Calculated properties

| crystal | system | functional | remark | result |
|---|---|---|---|---|
| fcc Al Σ3(111)[1-10] symmetrical tilt grain boundary with Ti solute | solute coverage of one atom per 0.83 nm² | RPBE | the same calculation in r2SCAN missed its lab check; may depend on the cell's size | segregation energy from a substitutional site in bulk Al (negative if bound) (most stable site) -0.04 eV |
| Sn at the coincidence interface of Al(111) with Al2-terminated α-Al2O3(0001) | solute coverage 1 atom per 0.83 nm², 3:1 coincidence cell, 30° rotation, Al2O3 strained 2.8% and 2.8% | r2SCAN meta-GGA | not checked against measurements; an idealized interface, with no sites tried inside the Al2O3; the interface's composition is only metastable | segregation energy from a substitutional site in bulk Al (negative if bound) (most stable site) -0.31 eV |
| Sc segregant at the Ti-terminated Al(111)/TiN(111) coincidence interface | substituting for Al 3.6 Å from the interface plane, one solute atom per 0.90 nm², matched at 13:12 surface cells, rotated by 16.1°, TiN strained by -1.7% and -1.7% | r2SCAN meta-GGA | not checked against measurements; an idealized interface, with no sites tried inside the TiN | segregation energy from a substitutional site in bulk Al (negative if bound) 0.15 eV |